crystal & space group & case & functional & remark & result \\
\hline
ordered CdS₀.₆Te₀.₄ & #119 & -2.25% strain along [001], no Poisson relaxation & PET-OMAD-S+D3(BJ) (machine-learned potential) & - & strain energy 2.700 meV per atom; uniaxial stress (tension positive) -1.414 GPa \\
Cd2Mg2SeS3 & C2 & - & HISS & - & lowest zone-centre optic mode frequency (negative when imaginary) 68.62 cm-1 \\
Ta₂Ru₃ & #69 & - & r²SCAN & - & lattice parameter a 4.474 angstrom; cell length b 4.475 angstrom; lattice constant c 15.60 angstrom; D_calc 14.14 g cm⁻³; average distance from each atom to its closest neighbor 2.624 angstrom; mean nearest-neighbour (NN) distance of tantalum for a coordination number of 8 2.682 angstrom \\
BaPdTe & #187 & - & vdW-DF3-opt1 & - & formation energy -1.21 eV atom⁻¹ \\
RbHS (rubidium hydrogen sulfide) & #63 & +1% biaxial strain parallel to (001) & r²SCAN & - & lattice parameter a 5.012 angstrom; cell length b 7.278 angstrom; lattice constant c 8.658 angstrom; D_calc 2.493 g cm⁻³; average distance from each atom to its closest neighbor 2.008 angstrom; minimum distance from S to its nearest neighbors 1.347 angstrom \\
Sr₂NbO₄ & #139 & +2% strain along [110], no Poisson relaxation & HSEsol & without LO-TO splitting & top zone-centre optical mode 604 cm-1 \\
ScSb3Se4TeS & Pm & - & MACE-MPA-0+D3(BJ) (machine-learned potential) & - & bulk elastic modulus 35 GPa \\
Si6CSn3Ge2 & C2 & - & PET-OMAD-S (machine-learned potential) & - & average volume per atom 21.4 Å³/atom \\
La2ZnHgHf2As6 & Pm & - & GGA-PBEsol & - & DOS near EF (about ±0.4 eV) 0.170 states/eV per atom; Hill shear modulus 40.75 GPa; E_Hill 102.6 GPa; largest normal-mode wavenumber at the simulation cell's Brillouin-zone center 223.6 cm-1; Hill-averaged Poisson ratio 0.259; longitudinal wave speed cL in a polycrystal 3.868 km/s \\
Sc2ZrTiAg8 & I4/mmm & - & PET-OMat-S (machine-learned potential) & - & lowest zone-centre optic mode frequency (negative when imaginary) 40.16 cm-1 \\
rhombohedral Ba₂BiTaO₆ & - & -1% biaxial strain parallel to (101̄0) & PET-OMat-S (machine-learned potential) & - & strain energy 1.349 meV per atom; avg. in-plane stress (+ = tension) -1.683 GPa \\
AlRh₂Si & #123 & - & optPBE-vdW & - & DOS near EF (about ±0.2 eV) 0.346 states/eV per atom; ⟨vF⟩ 5.558 10⁵ m/s \\